Calculated properties

According to r²SCAN+U, monoclinic Y3VO5(OH)3 in P21/m, no. 11 has a highest lattice vibrational frequency of 3763 cm⁻¹, a maximum longitudinal phonon frequency at the Gamma point of 3763 cm⁻¹, an arithmetic mean of the phonon frequencies of 613 cm⁻¹, a Debye temperature from the mean phonon frequency of 1176 K, a largest phonon band gap of 2722 cm⁻¹ and a ZPVE of 114.0 meV/atom.